cubic calcium metasilicate perovskite [Pm-3m], uniaxially strained by +1% along [001] / r2SCAN meta-GGA (remark: without LO-TO splitting) / top optical phonon 746 cm-1